DFT results

LaScZn2Ga2 in P-3m1; r2SCAN; Bader partial charge averaged over La sites: 1.39 e; Bader partial charge averaged over Sc sites: 1.49 e; Bader partial charge averaged over Zn sites: -0.53 e; Bader partial charge averaged over Ga sites: -0.91 e
monoclinic ZrVTe4 in P2/m; r2SCAN+rVV10; Bader partial charge averaged over Zr sites: 1.70 e; Bader partial charge averaged over V sites: 1.16 e; Bader partial charge averaged over Te sites: -0.72 e
monoclinic NaAg(CN)2 in C2/c; r2SCAN; Bader partial charge averaged over Na sites: 0.90 e; Bader partial charge averaged over Ag sites: 0.44 e; Bader partial charge averaged over C sites: 0.86 e; Bader partial charge averaged over N sites: -1.53 e
trigonal CsErTa6Br18 in P-31c; r2SCAN+rVV10; Bader partial charge averaged over Cs sites: 0.89 e; Bader partial charge averaged over Er sites: 2.04 e; Bader partial charge averaged over Ta sites: 1.27 e; Bader partial charge averaged over Br sites: -0.59 e
CaAl2 in P63/mmc; r2SCAN; Bader partial charge averaged over Ca sites: 1.29 e; Bader partial charge averaged over Al sites: -0.64 e
cubic Cs2MnVBr6 in Fm-3m; r2SCAN+U+rVV10; Bader partial charge averaged over Cs sites: 0.85 e; Bader partial charge averaged over Mn sites: 1.39 e; Bader partial charge averaged over V sites: 1.36 e; Bader partial charge averaged over Br sites: -0.74 e
cubic Tl2AgScF6 in Fm-3m; r2SCAN; Bader partial charge averaged over Tl sites: 0.89 e; Bader partial charge averaged over Ag sites: 0.80 e; Bader partial charge averaged over Sc sites: 2.22 e; Bader partial charge averaged over F sites: -0.80 e
trigonal CsBiSnBr6 in P312; r2SCAN+rVV10; Bader partial charge averaged over Cs sites: 0.87 e; Bader partial charge averaged over Bi sites: 1.54 e; Bader partial charge averaged over Sn sites: 1.21 e; Bader partial charge averaged over Br sites: -0.60 e
KSr2YI8 in P2/m; r2SCAN+rVV10; Bader partial charge averaged over K sites: 0.82 e; Bader partial charge averaged over Sr sites: 1.56 e; Bader partial charge averaged over Y sites: 2.00 e; Bader partial charge averaged over I sites: -0.74 e
triclinic MgCrV(PO4)2(OH)2 in P-1; r2SCAN+U; Bader partial charge averaged over Mg sites: 1.77 e; Bader partial charge averaged over Cr sites: 1.92 e; Bader partial charge averaged over V sites: 2.07 e; Bader partial charge averaged over H sites: 0.62 e; Bader partial charge averaged over P sites: 3.90 e; Bader partial charge averaged over O sites: -1.48 e
ZrSeSI2 in P-1; r2SCAN+rVV10; Bader partial charge averaged over Zr sites: 1.97 e; Bader partial charge averaged over Se sites: -0.29 e; Bader partial charge averaged over S sites: -0.62 e; Bader partial charge averaged over I sites: -0.53 e
monoclinic Rb2K3OsO6 in C2/m; r2SCAN; Bader partial charge averaged over Rb sites: 0.84 e; Bader partial charge averaged over K sites: 0.83 e; Bader partial charge averaged over Os sites: 2.72 e; Bader partial charge averaged over O sites: -1.15 e
rhombohedral HgGeI2 in R3m; r2SCAN+rVV10; Bader partial charge averaged over Hg sites: -0.01 e; Bader partial charge averaged over Ge sites: 0.73 e; Bader partial charge averaged over I sites: -0.36 e
RbPb2PuBr8 in P2/m; r2SCAN+U; Bader partial charge averaged over Rb sites: 0.85 e; Bader partial charge averaged over Pb sites: 1.25 e; Bader partial charge averaged over Pu sites: 1.96 e; Bader partial charge averaged over Br sites: -0.66 e
orthorhombic NiIrO4 in Cmmm; r2SCAN+U; Bader partial charge averaged over Ni sites: 1.44 e; Bader partial charge averaged over Ir sites: 2.22 e; Bader partial charge averaged over O sites: -0.92 e
tetragonal Ti4PdIn5 in P4/mmm; r2SCAN; Bader partial charge averaged over Ti sites: 0.86 e; Bader partial charge averaged over Pd sites: -0.59 e; Bader partial charge averaged over In sites: -0.57 e
tetragonal CrNi15Zn4 in P4/mmm; r2SCAN; Bader partial charge averaged over Cr sites: 0.87 e; Bader partial charge averaged over Ni sites: -0.14 e; Bader partial charge averaged over Zn sites: 0.31 e
monoclinic Ba2PdAsH in P2_1/m; r2SCAN+rVV10; Bader partial charge averaged over Ba sites: 1.27 e; Bader partial charge averaged over Pd sites: -0.61 e; Bader partial charge averaged over As sites: -1.40 e; Bader partial charge averaged over H sites: -0.53 e
tetragonal LaY3Cu4 in P4/mmm; r2SCAN; Bader partial charge averaged over La sites: 1.16 e; Bader partial charge averaged over Y sites: 1.50 e; Bader partial charge averaged over Cu sites: -1.42 e
orthorhombic CeNiRu2B2 in Cmmm; r2SCAN; Bader partial charge averaged over Ce sites: 1.39 e; Bader partial charge averaged over Ni sites: -0.12 e; Bader partial charge averaged over Ru sites: -0.30 e; Bader partial charge averaged over B sites: -0.33 e
SrCI in C2/m; r2SCAN+rVV10; Bader partial charge averaged over Sr sites: 1.56 e; Bader partial charge averaged over C sites: -0.80 e; Bader partial charge averaged over I sites: -0.76 e
trigonal Ti(HPO3)2 in P-3; r2SCAN+U+rVV10; Bader partial charge averaged over Ti sites: 2.53 e; Bader partial charge averaged over H sites: -0.55 e; Bader partial charge averaged over P sites: 3.68 e; Bader partial charge averaged over O sites: -1.46 e
C16H4F10N4 in P-1; r2SCAN+rVV10; Bader partial charge averaged over C sites: 0.69 e; Bader partial charge averaged over H sites: 0.13 e; Bader partial charge averaged over N sites: -1.23 e; Bader partial charge averaged over F sites: -0.67 e
Mg3Ag6In2 in C2/m; r2SCAN; Bader partial charge averaged over Mg sites: 1.54 e; Bader partial charge averaged over Ag sites: -0.74 e; Bader partial charge averaged over In sites: -0.11 e